First-principles data

[r²SCAN+rVV10] amorphous InGaZnO4 with 6.9 OH per nm², F atom (bonded to W, and to In of the surface; one of 2 alike) of intact adsorbed WF6, coverage 0.86 per nm² (remark: one small patch, and a learned potential made the glass; the surface is metastable, as it has a lower form; a bond of the surface opens): r(F-W) = 2.06 Å, F–In bond length to the surface = 2.20 Å, vertical distance above the highest heavy atom of the adsorbate-free surface = 0.2 Å
[r²SCAN+rVV10] SiO2 (amorphous, 4.1 surface OH per nm²), F atom (in F4W; bonded to W; one of 4 alike) of the adsorbed product of the step O-H* + O-WF5* → (O)2WF4* + HF (earlier: WF6 binds at O-H and loses F as HF), surface concentration Γ = 0.69 nm⁻² (remark: one small patch, and a learned potential made the glass; the surface is metastable, as it has a lower form; the product may have lower forms): r(F-W) = 1.87 Å, vertical distance above the highest heavy atom of the adsorbate-free surface = -1.5 Å